First-principles data

Task: estimate the HSE06 result for the interstitial N2 molecule in Ga2O3 (amorphous) (remark: a learned potential made the glass; not checked against measurements; a lower hop is often missed; one hop doesn't show how mobile it is).
Answer: standard deviation σ over sites neighbouring voids of the smallest energy barrier for N2 to reach another site in one jump in the 0 charge state 0.76 eV

Q: What does HSE06 (relaxed in HSE06) give for interstitial molecular N2 in amorphous InGaZnO4 quenched at 3 K/ps (remark: a learned potential made the glass; not checked against measurements; a lower hop is often missed; one hop doesn't show how mobile it is)?
A: The standard deviation σ over sites neighbouring voids of the smallest energy barrier for N2 to reach another site in one jump in the 0 charge state is 0.68 eV.